Q: What does r2SCAN give for PtZnSb [F-43m]?
A: The bulk elastic modulus is 122 GPa.